Calculated properties

PET-OMAD-S (machine-learned potential) run on In4BNP4 (R3m, #160) (remark: without LO-TO splitting) finished: ω_max(Γ) = 698 1/cm
r²SCAN+D3(BJ) run on BiSbSTe2 (Cm, #8) (remark: without LO-TO splitting) finished: ω_max(Γ) = 220 1/cm
DFT-PBEsol run on KScCdF6 (P312, #149) (remark: without LO-TO splitting) finished: ω_max(Γ) = 473 1/cm
PET-OMat-S (machine-learned potential) run on IrPt2 (Immm, #71) (remark: without LO-TO splitting) finished: ω_max(Γ) = 151 1/cm